Simulation summary

At the r2SCAN+rVV10 level, the etch step (*O)3Zr(OH) + HF(g) + H2O(g) → (*O)3ZrF + H2O(g) + H2O(g) (HF replacing OH, with H2O as the proton's relay; Zr in place of the reacting Si atom) on SiO2(101) surface in the α-cristobalite phase with a silanol number of 4.9 OH/nm² (single silanols) (simulation box with 1.63 nm² in-plane area) (remark: the saddle covers only a later part of the step; the saddle may be that of another motion; so low a frequency is only rough) shows a lower bound on the wavenumber of the unstable (imaginary) mode at the TS of 84 cm-1.
At the r2SCAN+rVV10 level, the reaction ZrCl4 → ZrCl3* + Cl* (dissociative adsorption) on bare Si(100), with buckled dimers (p(2×2)) (simulation box cross-sectional area: 1.18 nm2) (remark: the saddle covers only a later part of the step; so low a frequency is only rough) shows a lower bound on the magnitude of the unstable-mode frequency at the transition state of 40 cm-1.